Calculated properties

ordered Hf₀.₅Ti₀.₅PtSe₄, Nb_Pt (site 1 of 2) in a sheet, site fraction 1/4 by HISS => calculated largest gap near EF 1.359 eV, calculated HOMO-LUMO energy gap ΔEHL 1.359 eV, net μ_spin per cell 1 Bohr magnetons, largest on-site spin moment 0.522 Bohr magnetons
tetragonal HfTi₂C₃ (No. 139) by DFT-PBEsol => B0 254 GPa
triclinic Lu₃InS₂O₄ (No. 1) by MACE-MPA-0 (machine-learned potential) => V/N 17 A^3/atom
monoclinic ZrSe₂I₂ (No. 12), sheet, N = 3 layers by HSE06+D3 => E_vac − E_CBM 4.2 eV
monoclinic ZrSnS₄ (No. 11), sheet, N = 2 layers by rVV10 => calculated band gap 1.2 eV
Mg6PtAg2 (P-3m1), (10-10) surface, 12.2 Å film by DFT-r2SCAN (remark: doubtful) => density of states within about 0.2 eV of the Fermi energy 0.293 states/eV per atom
HgTe (P42/mnm) by MACE-MPA-0+D3(BJ) (machine-learned potential) => formation energy from the elements 0.0 eV per atom [experiment: HgTe (F-43m): formation enthalpy -7.6 kcal/mol (298 K)]
monoclinic Ba₂ZnNAs (No. 11), Al_Zn, site fraction 1/8 by HSE03 (remark: doubtful) => net μ_spin per cell 1 Bohr magnetons
TlNiO3 (Pnma), (001) surface, 7.8 Å film by DFT-HSE06 (remark: doubtful: it includes the strain energy of another functional's geometry) => surface energy per unit area 0.8 J m⁻²
infinite-layer CaCuO₂, Liᵢ×, vs. pure elements, 32 atoms/cell by DFT-PBEsol => formation enthalpy 0.1 eV
monoclinic Pt₇PdGe₂Si₆ (No. 6), V_Pt× (site 3 of 7), periodic cell with 32 atoms by DFT-r2SCAN => density of states within about 0.4 eV of the Fermi energy 0.234 states/eV per atom
trigonal Pt₂Al₃ (No. 164), In_Al (6-fold site), site fraction 1/27 by DFT-r2SCAN (remark: doubtful) => energy of substitution 1.4 eV
rhombohedral IrNiGe₂Si₂ (No. 166), As_Ge, site fraction 1/8 by DFT-r2SCAN => unit cell dimension a 3.988 angstrom, unit cell dimension c 19.94 angstrom, average nearest-neighbor distance at the 4-coordinate dopant site 2.482 angstrom, atomic volume change ΔΩ/Ω0 0.312 %
tetragonal ErFe₂B₂ (No. 139) by PBEsol+DMFT => largest persistent d-electron local moment in the paramagnet 0.436 Bohr magnetons, highest instantaneous on-site magnetic moment of the d electrons 1.747 Bohr magnetons, mass enhancement m*/m 1.543
orthorhombic PtPd₂Ni₅ (No. 25), Pd_Pt×, periodic cell with 32 atoms by DFT-r2SCAN => mean outward relaxation of the nearest neighbours around the defect 0.007 angstrom, max. displacement of host atoms 0.046 angstrom
tetragonal cadmium indate (CdIn₂O₄) (No. 141), Cr_In, site fraction 1/8 by DFT-HSE06 (remark: doubtful) => calculated largest gap near EF 2.205 eV
orthorhombic ordered InSe₀.₅S₀.₅(110) slab (No. 31), film thickness 11.4 Å by HSE12 => E_vac − E_CBM 4.6 eV
trigonal LaCuIn (No. 157), Mg_In, site fraction 1/9 by BLYP (remark: doubtful: it includes the strain energy of another functional's geometry) => energy of substitution 0.2 eV
rhombohedral MgY₂GeO₆(112̄0) slab (No. 148), film thickness 10.8 Å by r2SCAN+rVV10 => E_vac − E_CBM 2.7 eV
rhombohedral HfTi₃CrC₅ (No. 160), V_C× (site 5 of 5), vs. pure elements, 40 atoms/cell by DFT-PBEsol => formation enthalpy -0.4 eV
Fr3Cu3As2 (R-3m) by DFT-r2SCAN => unit cell dimension a 6.473 angstrom, unit cell dimension c 21.27 angstrom
cubic Ti₃Sb (No. 223), Sn_Sb, site fraction 1/8 by DFT-r2SCAN => density of states within about 0.4 eV of the Fermi energy 1.401 states/eV per atom
monoclinic ordered Sn₀.₅Ge₀.₅S₀.₅Se₁.₅ (No. 11) by OFR2 => calculated band gap 0.4 eV
Zr3N (R-3c), (11-20) surface, 14.0 Å film by DFT-HSE06 (remark: doubtful: it includes the strain energy of another functional's geometry) => surface energy per unit area 2.4 J m⁻²